Simulation summary

TiP₂O₆F₂ [P3̄m1, trigonal] | rVV10 (remark: doubtful) | conduction-band effective mass: 1.41 mₑ
AgBTe2 [I-42d] | r2SCAN | conduction-band effective mass: 0.40 mₑ
HgZn₃OTe₃ [R3m, rhombohedral] | PBEsol | V/N: 25 A^3/atom
Ir-Al compound Ir₇Al [Fm3̄m, cubic] | HSE06 | calculated energy gap: 0.0 eV
Ta5Fe [Cmmm] | PBEsol | elastic Debye temperature θD: 286.5 K
RbKAuSb (rubidium potassium gold antimonide) [P2₁/m, monoclinic] | PBEsol (remark: doubtful) | directionally averaged hole effective mass (harmonic mean): 1.535 mₑ
InGa₅P₅Sb [P3m1, trigonal], +1.2% equibiaxial strain in (0001) | SevenNet-0 (machine-learned potential) | strain energy Es: 2.232 meV per atom | average of the two in-plane principal stresses (tension taken as positive): 1.277 GPa
SrMgZnSi₂ (strontium magnesium zinc silicide) [I4̄m2, tetragonal], lattice parameters set to SrAgZnSi₂ values | r2SCAN | mean distance to the closest neighbouring atom: 2.638 Å | mean bond length between the Mg site and its 4 nearest neighbours: 2.595 Å